First-principles data

r²SCAN predicts that a neutral Sb vacancy defect (VSb) in RhSbS in #198 (Sb-rich) has an unrelaxed defect formation energy of 4.27 eV and a change in total magnetic moment of 1 μ_B.

r²SCAN predicts that a (110) slab of Nb4TaC4 in #87 (Ta-terminated, with NbC beneath) has a work function φ of 3.2 eV.

r2SCAN+rVV10 with HSE06 band edges predicts that P on S's site in orpiment (As2S3) in P21/c (site 4e at 0.17 0.1 0.15, in the growth that favours it most) has a defect formation energy E^f for a mid-gap Fermi level of 1.69 eV.

r2SCAN+U gives a (01-12) slab of CoBa2B6O12 in #148 (terminated by O (out of BO), with Ba, B (out of BO) and O beneath) an outward relaxation of surface O atoms relative to the slab center of -0.02 Å.

r²SCAN predicts that a (010) slab of PtNi5 in #12 (terminated by 2 Ni, with NiPt beneath) has a work function φ of 4.3 eV.

PBE0 predicts that Sn on Zn's site next to Sn on Zn's site in wurtzite ZnO in P63mc (remark: Sn_Zn–Sn_Zn(+4) may not be converged) has a pairing energy for (Sn_Zn-Sn_Zn)^•••• formed from Sn_Zn^•• + Sn_Zn^•• (positive if bound) of -1.47 eV.

r²SCAN predicts that Mg on C's site next to a vacancy of C in C in Fd-3m has a pairing energy for (Mg_C-Vac_C)^• formed from Mg_C^• + Vac_C^× (positive if bound) of 7.81 eV, a pairing energy for (Mg_C-Vac_C)^× formed from Mg_C^× + Vac_C^× (positive if bound) of 8.65 eV, a pairing energy for (Mg_C-Vac_C)′ formed from Mg_C′ + Vac_C^× (positive if bound) of 8.48 eV and a pairing energy for (Mg_C-Vac_C)′′ formed from Mg_C′ + Vac_C′ (positive if bound) of 7.76 eV.

r2SCAN+rVV10 gives a (001) slab of TaAg3Te2Se2 in #35 (terminated by a half-occupied layer of Ag, with 2 Se beneath and, on the other side, terminated by a half-occupied layer of Ag, with 2 Te beneath) a mean specific surface energy of 0.41 J/m², an empty surface state depth below E_C of 0.32 eV and an average tensile surface stress (τ_11 + τ_22)/2 of 0.1 N/m.

r2SCAN+rVV10 with HSE06 band edges gives a H interstitial (H_i) in ordered Hg0.75Cd0.25S in #121 a (+/0) thermodynamic transition level above the valence band edge of 0.82 eV and a (+/0) thermodynamic transition level below the conduction band edge of 0.00 eV.

r2SCAN+rVV10 predicts that Bi2Te2S in R-3m has a theoretical monolayer band gap of 1.21 eV, a theoretical monolayer direct band gap of 1.51 eV and a theoretical SOC-included band gap E_g of the monolayer of 0.48 eV.

HSE gives Sr on Ag's site in AgCu2PS4 in Pmn21 a (+/0) thermodynamic transition level above the valence band edge of 2.12 eV, a (+/0) thermodynamic transition level below the conduction band edge of 0.31 eV, a (0/-) thermodynamic transition level above the valence band edge of 2.20 eV and a (0/-) thermodynamic transition level below the conduction band edge of 0.22 eV.

r2SCAN with HSE06 band edges predicts that a H interstitial (H_i) in Cu10Te4S13 in #8 (in the growth that favours it most) has a defect formation energy ΔH_D,q (q = +1, E_F = E_V) of 0.39 eV, a defect formation energy ΔH_D,q (q = 0, E_F = E_V) of 1.25 eV and a defect formation energy ΔH_D,q (q = -1, E_F = E_V) of 2.28 eV.

r2SCAN+rVV10 with HSE06 band edges gives O substituting for As (OAs) in Ca8SrAs6 in #148 (in the growth that favours it most) a defect formation energy E^f for a mid-gap Fermi level of 1.41 eV.

r2SCAN+rVV10 with HSE06 band edges predicts that Li substituting for Cd (LiCd) in ZnCd2Se3 in #44 (in the growth that favours it most) (remark: further charges may be stable) has a defect formation energy ΔH_D,q (q = +1, E_F = E_V) of 1.35 eV, a defect formation energy ΔH_D,q (q = 0, E_F = E_V) of 1.02 eV and a defect formation energy ΔH_D,q (q = -1, E_F = E_V) of 1.12 eV.

r²SCAN gives a dilute As solute in B2 CoGa in Pm-3m (remark: it replaces Ga; with a chemical potential of -0.38 eV for the replaced atom) an E_sol relative to the pure solute element of 0.45 eV.

r2SCAN+U predicts that WMn3O6 in #148 has a heat of formation of -2.1 eV/atom.